Computed values

Task: estimate the DFT (r2SCAN) result for a nearest-neighbor O$_\text{i}$–P$_\text{C}$ pair in 4H-carborundum (polytype 4H, total charge Q = -1, local symmetry Cs) (remark: the structure may be metastable in r2SCAN).
Answer: shortest O–Si bond length at the defect 1.645 Å and total spin moment m$_{spin}$ 0 μ_B

Task: estimate the r2SCAN+rVV10 result for a surface O atom (bonded to Si, and to C of the adsorbate; 1.8 Å below the adsorbate-free surface's top heavy atom) beside reacted CO (inserted into a surface Si-O bond) on dried amorphous SiO$_{2}$ substrate with exposed, strained silicon sites and 1.4 × 10¹⁴ free OH groups per cm² (adsorbed at an areal density of 0.69/nm²) (remark: one small patch, and a learned potential made the glass; the surface is metastable, as it has a lower form; other products may be lower).
Answer: O–Si bond length 1.64 Å and d(O–C_ads) 1.40 Å

Q: What does HSE06 at r2SCAN's lattice give for a nearest-neighbor O$_\text{i}$–Hf$_\text{Si}$ pair in beta-trisilicon tetranitride (-2 charge state, slightly distorted from Cs to C1 symmetry)?
A: The oxygen–silicon bond distance in the defect center is 1.621 Å.